First-principles data

zinc-blende GaP, vacancy–Te complex (VP–TeP), charge +1, spin 1/2, about C1 symmetry, nucleus: P with 4 Ga at 2.33 to 2.37 Å, 2.37 Å from the atom with the most spin by DFT-HSE06 (remark: this charge is never the stable one; the isotropic part lacks core polarization) -> A_iso(³¹P) 108 MHz, b(³¹P) (A∥ = a + 2b) 18.2 MHz